| Crystal | Symmetry | Case | Method | Remark | Result | experiment |
|---|---|---|---|---|---|---|
| HfTa2S2Se4 | P3m1, trigonal | - | rev-vdW-DF2 | - | reflectance R at λ = 589 nm 26.61 %; RI at 589 nm 3.057; optical constant k at λ = 589 nm 0.452; RI at 193 nm 2.053; optical constant k at λ = 193 nm 2.062 | - |
| HgIr3V2 | P4/mmm, tetragonal | - | PBEsol | - | ΔH_f -0.3 eV/atom | - |
| Zn3STe2 | C222, orthorhombic | under biaxial strain of -2.25% in the (001) plane | PBEsol | - | E_strain 7.174 meV per atom; direction-averaged in-plane stress σ_ip (positive for tension) -2.369 GPa | - |
| Au4YLa3Si4 | C2/m, monoclinic | - | PBEsol | - | V/N 22 Å³ per atom | - |
| CdMo3 | Pm-3n, cubic | - | PET-OMat-S (machine-learned potential) | - | elastic stiffness c11 264.5 GPa; elastic stiffness c12 151.5 GPa; elastic stiffness c44 -5.84 GPa | - |
| LaFeGa5 | P4/mmm | - | PBEsol | not the ground state; doubtful | lowest zone-center optical phonon frequency (negative if imaginary) 56.99 cm-1 | - |
| C6H11NO5 | P1, triclinic | - | HSE06+BSE | - | E_b (lowest direct exciton) 3.157 eV; real part of the complex refractive index at 589 nm with excitonic effects 1.654 | - |
| Yb2O2S | P-3m1 | at 3 GPa | PET-OMat-S (machine-learned potential) | - | bulk elastic modulus 138 GPa | - |
| Al2ZnGeO6 | R3, rhombohedral | - | PBEsol | - | ΔH_f -2.4 eV/atom | - |
| SbAuF6 | Fm-3m | - | HSE06 | - | calculated minimum direct band gap 1.861 eV | - |
| CaTiBr5 | C2/c | - | N12 | doubtful | hole effective mass (harmonic mean over directions) 3.312 mₑ | - |
| FeCo2B | Pnma | -1.2% biaxial strain in the (010) plane | r²SCAN | - | total magnetic moment per atom 1.4 μB per atom | - |
| RhIn2 | I4/mcm, tetragonal | - | WC | - | density of states within about 0.4 eV of the Fermi energy 0.506 states/eV per atom | - |
| Zn2TiO4 | P4322 | - | PBEsol | - | ΔH_f -2.2 eV/atom | formation enthalpy = -1649.8 kJ/mol (tetragonal, 298 K) |
| Ca2PdIr3Ge2P2 | C2 | - | PBEsol | - | V/N 17 Å³ per atom | - |
| SnInAu | C2/m, monoclinic | - | PBEsol | - | lowest zone-center optical phonon frequency (negative if imaginary) 34.49 cm-1 | - |
| Ni2W | I4/mmm, tetragonal | - | LDA | - | density of states within about 0.2 eV of the Fermi energy 0.590 states/eV per atom; mean Fermi velocity ⟨v_F⟩ 1.962 10⁵ m/s | - |
| MoW4Nb3 | I4/mmm, tetragonal | P = 2.5 GPa | r²SCAN | - | V/N 16 Å³ per atom | - |
| PtZr3Hf3Sb2 | P-62m, hexagonal | - | PET-OMat-S (machine-learned potential) | without LO-TO splitting | highest Γ-point phonon frequency 191 cm-1 | - |
| Au2ScYSi2 | P3m1, trigonal | P = 12 GPa | WC | - | density of states within about 0.2 eV of the Fermi energy 0.358 states/eV per atom | - |
| Ga4As3Bi | P-43m, cubic | - | PET-OMAD-S (machine-learned potential) | - | speed of sound (longitudinal, polycrystalline) 3.998 km s⁻¹; polycrystalline shear wave velocity 2.262 km s⁻¹; Debye temperature from elastic constants 256.9 K | - |
| GaCd3In4Zr8 | I4/mmm, tetragonal | -0.5% axial strain in the [001] direction | PBEsol | - | V/N 21 Å³ per atom | - |
| Al7Cu2Pt5 | Cmmm, orthorhombic | fixed Ni5Cu2Al7 cell | r²SCAN | - | density of states within about 0.4 eV of the Fermi energy 0.226 states/eV per atom | - |
| AlPtLi2 | F-43m, cubic | - | PBEsol | - | calculated energy gap 0.0 eV | - |
| Hg3MgSe4 | Pc, monoclinic | -1% axial strain in the [001] direction | PET-OMAD-S (machine-learned potential) | - | E_strain 0.337 meV per atom; longitudinal stress in uniaxial tension (+) or compression (−) -0.378 GPa | - |
| AlMn2TaB4 | Pmmm, orthorhombic | - | r²SCAN | - | density 7.808 g cm⁻³; mean NN distance 1.998 Å; a-axis lattice constant 3.009 Å; length of lattice vector b 3.159 Å; unit-cell parameter c 8.080 Å; ⟨d⟩ from the Ta site to its 12 NNs 2.390 Å | - |
| AgMnSc2 | P4/mmm, tetragonal | - | vdW-DF-cx | - | density of states within about 0.2 eV of the Fermi energy 0.910 states/eV per atom; mean Fermi velocity ⟨v_F⟩ 3.012 10⁵ m/s; degree of spin polarisation around E_F -46.94 %; highest spin moment of any atom 1.254 Bohr magnetons | - |
| SnInAu6 | Cmmm, orthorhombic | shear strain of +2.25% between the [100] and [010] directions | r²SCAN | doubtful: two programs disagree under PBEsol | RI at 193 nm 1.192 | - |
| Sc4P3S | Cmmm | +1.6% biaxial strain in the (100) plane | vdW-DF-C09 | - | density of states within about 0.2 eV of the Fermi energy 0.219 states/eV per atom; E_strain 6.286 meV per atom; direction-averaged in-plane stress σ_ip (positive for tension) 3.351 GPa | - |
| V5Ge | Cmmm, orthorhombic | under biaxial strain of -0.75% in the (100) plane | mBEEF | - | calculated energy gap 0.0 eV | - |
| NbScCaRaO6 | F-43m, cubic | - | MVS | doubtful | hole effective mass (harmonic mean over directions) 1.444 mₑ | - |
| B8P6SbAs | Amm2, orthorhombic | -2.4% axial strain in the [001] direction | TM | - | effective mass of electrons 0.30 mₑ | - |